First-principles data

At the HISS level, the (010) surface of orthorhombic Pb$_3$CdSeTe$_3$ (No. 38) (13.2 Å film) (remark: doubtful: it includes the strain energy of another functional's geometry) shows a surface energy of 0.42 J/m2.

At the MACE-MPA-0 (machine-learned potential) level, the (100) surface of tetragonal Co$_2$ZrGe$_2$ (No. 139) (3.8 Å film) shows a surface energy of 1.77 J/m2.

According to vdW-DF3-opt2, the (100) surface of tetragonal In$_{10}$Sn$_4$Bi (No. 87) (11.2 Å film) (remark: doubtful: it includes the strain energy of another functional's geometry) has a surface energy of 0.45 J/m2.

At the rev-vdW-DF2 level, the (11-20) surface of CsRbPtC2 (P3m1) (8.2 Å film) (remark: doubtful: it includes the strain energy of another functional's geometry) shows a surface energy of 0.42 J/m2.

At the PET-MAD-S 1.6 (machine-learned potential) level, the (001) surface of rock-salt silver fluoride (4.9 Å film) shows a surface energy of 0.37 J/m2.

At the SevenNet-0+D3(BJ) (machine-learned potential) level, the (100) surface of AgIBr2 (C2/m) (7.4 Å film) shows a surface energy of 0.18 J/m2.

At the DFT (PBEsol) level, the (110) surface of tetragonal Ti$_2$NbZn$_3$ (No. 123) (7.9 Å film) shows a surface energy of 2.01 J/m2.

At the DFT (r2SCAN) level, the (110) surface of Al (I4/mmm) (16.0 Å film) (remark: doubtful: it includes the strain energy of another functional's geometry) shows a surface energy of 1.10 J/m2. Experimentally, Al (Fm-3m) has a mean surface energy of 1.08 J/m² (at the melting point).

At the SevenNet-0 (machine-learned potential) level, the (100) surface of orthorhombic Hg$_2$SeTe (No. 31) (13.4 Å film) shows a surface energy of 0.05 J/m2.

At the DFT (PBEsol) level, the (100) surface of monoclinic BaPtAuBiSb (No. 11) (9.8 Å film) shows a surface energy of 0.63 J/m2.

According to DFT (r2SCAN), the (11$\bar{2}$0) surface of rhombohedral InGaF$_6$ (No. 148) (10.3 Å film) has a surface energy of 0.85 J/m2.

At the DFT (LDA) level, the (11$\bar{2}$0) surface of CuPt-ordered Ga$_2$PAs (7.8 Å film) shows a surface energy of 0.86 J/m2.

According to TM, the (110) surface of thortveitite-type scandium pyrogermanate (10.3 Å film) (remark: doubtful: it includes the strain energy of another functional's geometry) has a surface energy of 1.04 J/m2.

At the BEEF-vdW level, the (110) surface of fluorite-type mercuric fluoride (9.8 Å film) (remark: doubtful: it includes the strain energy of another functional's geometry) shows a surface energy of 0.40 J/m2.

According to MS-B86bl, the (100) surface of CsAgBr2 (P4/nmm) (10.4 Å film) has a surface energy of 0.09 J/m2.

At the MACE-MPA-0 (machine-learned potential) level, the (010) surface of orthorhombic Nb$_5$Mo (No. 65) (20.5 Å film) shows a surface energy of 2.15 J/m2.

At the HISS level, the (110) surface of tetragonal TaPd (No. 123) (5.9 Å film) (remark: doubtful: it includes the strain energy of another functional's geometry) shows a surface energy of 2.50 J/m2.

At the vdW-DF2 level, the (001) surface of monoclinic Ag$_6$Al (No. 12) (18.8 Å film) (remark: doubtful: it includes the strain energy of another functional's geometry) shows a surface energy of 0.75 J/m2.

According to hybrid DFT (HSE06), the (110) surface of tetragonal Ti$_2$WRu (No. 123) (8.7 Å film) (remark: doubtful: it includes the strain energy of another functional's geometry) has a surface energy of 2.95 J/m2.

According to BEEF-vdW, the (10$\bar{1}$0) surface of hexagonal Zr$_3$Rh$_2$NiGa$_3$ (No. 189) (18.5 Å film) (remark: doubtful: it includes the strain energy of another functional's geometry) has a surface energy of 1.93 J/m2.

At the N12 level, the (101) surface of tetragonal V$_8$Sn (No. 139) (5.8 Å film) (remark: doubtful: it includes the strain energy of another functional's geometry) shows a surface energy of 2.40 J/m2.

At the DFT (PBEsol) level, the (100) surface of LuScO3 (Pnma) (11.3 Å film) shows a surface energy of 1.38 J/m2.

At the MEAM (force field) level, the (001) surface of orthorhombic Pd$_6$Al$_5$ (No. 71) (6.4 Å film) shows a surface energy of 1.01 J/m2.

At the HSEsol level, the (100) surface of tetragonal InSnBi (No. 107) (9.0 Å film) (remark: doubtful: it includes the strain energy of another functional's geometry) shows a surface energy of 0.46 J/m2.

At the DFT (PBEsol) level, the (110) surface of cubic TaMnRuGa (No. 216) (6.4 Å film) shows a surface energy of 2.40 J/m2.

At the rMS-RPBEl level, the (010) surface of orthorhombic Ti$_2$GaSi$_3$ (No. 38) (3.6 Å film) (remark: doubtful: it includes the strain energy of another functional's geometry) shows a surface energy of 1.97 J/m2.

At the rVV10 level, the (101) surface of tetragonal TaSn$_2$ (No. 140) (8.6 Å film) (remark: doubtful: it includes the strain energy of another functional's geometry) shows a surface energy of 1.15 J/m2.

At the DFT (LDA) level, the (110) surface of tetragonal TiWCr$_2$N$_2$ (No. 99) (6.2 Å film) (remark: doubtful: it includes the strain energy of another functional's geometry) shows a surface energy of 2.48 J/m2.

At the DFT (r2SCAN) level, the (010) surface of Ba2InPbP (P21/m) (9.5 Å film) shows a surface energy of 0.64 J/m2.

At the PET-MAD-S 1.6 (machine-learned potential) level, the (11$\bar{2}$0) surface of trigonal CsLiHgF$_6$ (No. 149) (8.2 Å film) (remark: doubtful: the cells may differ in a second way, such as a distortion that only some of them made, so their differences needn't come from the stated change) shows a surface energy of 0.30 J/m2.

According to HSEsol, the (001) surface of monoclinic CoNi$_2$Se$_4$ (No. 12) (15.9 Å film) (remark: doubtful: it includes the strain energy of another functional's geometry) has a surface energy of 1.02 J/m2.

At the PET-OMat-S (machine-learned potential) level, the (001) surface of tetragonal Co$_3$PtNi$_2$ (No. 141) (21.0 Å film) shows a surface energy of 2.51 J/m2.